Simulation summary

## Ba2C2Cl (C2/c)
r2SCAN results
mean distance from the Cl site to its 6 nearest neighbours: 3.334 Å